Simulation summary

SevenNet-l3i5 (machine-learned potential) predicts that B2 AlPd has an elastic stiffness c11 of 147.6 GPa, an elastic stiffness c12 of 158.7 GPa and an elastic stiffness c44 of 38.62 GPa. MACE-MPA-0 (machine-learned potential) predicts that Cd2STe in P4/mmm, tetragonal has a lowest q = 0 optical phonon frequency ν_opt (minus sign if imaginary) of -74.64 cm⁻¹. LDA predicts that a sheet of BiInSe3 has a work function Φ of 6.0 eV. PBEsol gives a 2D form of Hf3S6Se2Ta a cell length a of 3.544 angstrom, a cell parameter along the b axis of 12.29 angstrom, an average nearest-neighbor distance of 2.518 angstrom, a distance between the outermost atomic planes of 3.280 angstrom, a smallest first-neighbour distance of sulfur of 2.457 angstrom and a longest S–X distance (X = first-shell neighbor) of 2.542 angstrom.